DFT results

bare (100) facet of MgO, ligand transfer O* + SOBr2 → O-SOBr* + Br*, which hands Br to a top Mg atom (originally bonded to 5 O), 1.41 nm² supercell / ωB97M-V//r²SCAN+rVV10 (remark: not checked against measurements; the ligand ends on another atom) / reaction energy referenced to the separated reactants: -1.61 eV
adsorbate-free W(110) surface, ordered monolayer of the carboxylic acid C3H6O2 (R-COOH → RCOO* + ½ H2, R = ethyl), 3.54 × 10¹⁴ molecules/cm², 1 per cell / r²SCAN+rVV10 on rev-vdW-DF2 geometries (remark: this kind of calculation missed its lab check; such changes were mostly too negative; a carboxylate has bent over, and binds through its carbon too) / work-function modification Δϕ due to the coating: -1.22 eV
Ni(C₂H₅)Cl(ads) → Ni(C₂H₄)Cl(ads) + H(ads) on Al-terminated NiAl(100) / rev-vdW-DF2 (remark: this method puts whole depositions too far uphill) / reaction energy for separately adsorbed reactants and products: -0.30 eV
SiI₃OCH(CH₂N(CH₃)₂)(CH₃)* on NiSi(010), Ni/Si termination, axis setting b < a < c / rev-vdW-DF2 (remark: the surface itself rearranges) / adsorption zero-point energy difference, adsorbed minus free state: 0.04 eV / adsorbate net charge from Bader charge analysis: -0.07 e / ΔΦ upon adsorption (1 adsorbate per 1.73 nm²): -0.86 eV / highest harmonic vibrational frequency of the adsorbate: 3032 cm^-1